amorphous ternary oxide containing gallium and zinc in a mole ratio of 5 to 1, Ga atom (bonded to 4 O; 3.85 Å from the defect) at interstitial H (charge -1; as H on metal; nearest metals Ga at 1.6 Å, Zn at 1.9 Å, Ga at 3.0 Å, Ga at 3.2 Å and Ga at 3.2 Å)
functional: LAK on r²SCAN geometries
remark: such values missed their lab check; a learned potential made the glass; usually not the lowest form at this charge
quadrupole coupling C_Q of ⁷¹Ga: 15.8 MHz